PdYbZn, (001) slab, about 8 Å thick, with La for the outermost Yb by PBEsol (remark: doubtful) → density of states within about 0.2 eV of the Fermi energy 1.309 states/eV per atom
trigonal Ni$_{3}$PdPt$_{2}$ (P3m1, trigonal) by r²SCAN → density of states within about 0.2 eV of the Fermi energy 0.884 states/eV per atom, spin polarisation of the electronic states near the Fermi level -61.98 %, maximum spin magnetic moment on a single atom 1.045 μ_B
rhombohedral Cu$_{2}$Ga$_{4}$NiSr (R$\bar{3}$m, rhombohedral), (10$\bar{1}$0) slab, 3.6 Å film by HSE06 → density of states within about 0.2 eV of the Fermi energy 0.301 states/eV per atom
monoclinic Mo$_{2}$NbSe$_{4}$Te$_{2}$ (Cm, monoclinic), two-dimensional (2D) nanosheet, 1 layer by r2SCAN+D3(BJ) → density of states within about 0.2 eV of the Fermi energy 0.457 states/eV per atom
monoclinic AuNb$_{4}$ (C2/m, monoclinic), (100) slab, 6.7 Å film by HSE06 → density of states within about 0.2 eV of the Fermi energy 1.110 states/eV per atom
Al$_{2}$OY$_{4}$, (100) slab, about 11 Å thick (on the ordered crystal's own axes), with In for the outermost Y by PBEsol → density of states within about 0.2 eV of the Fermi energy 0.724 states/eV per atom
rhombohedral GaNi$_{2}$Sc$_{4}$Zn (R$\bar{3}$m, rhombohedral) by PBEsol → density of states within about 0.2 eV of the Fermi energy 0.672 states/eV per atom, modulus of rigidity (Hill average) 43.60 GPa, VRH-averaged elastic modulus E 114.5 GPa, elastic stiffness constant C$_{11}$ 165.2 GPa, elastic stiffness constant C$_{12}$ 74.69 GPa, elastic stiffness constant C$_{13}$ 66.20 GPa
trigonal Ca$_{2}$Cu$_{4}$GeSi (P$\bar{3}$m1, trigonal) by PBEsol+D3 → density of states within about 0.2 eV of the Fermi energy 0.357 states/eV per atom
tetragonal AlAu$_{4}$ (I4/m, tetragonal) by BLYP → density of states within about 0.2 eV of the Fermi energy 0.292 states/eV per atom
monoclinic NiPdTaTe$_{3}$ (P2$_{1}$/m, monoclinic), two-dimensional (2D) nanosheet, 2 layers by rVV10 → density of states within about 0.2 eV of the Fermi energy 0.417 states/eV per atom
tetragonal AgRhTi$_{4}$ (P4/mmm, tetragonal), (110) slab, 6.4 Å film by optB88-vdW → density of states within about 0.2 eV of the Fermi energy 1.623 states/eV per atom
HfZr2NbN4 (R-3m), (11-20) surface, 6.4 Å film by PBEsol → density of states within about 0.2 eV of the Fermi energy 0.518 states/eV per atom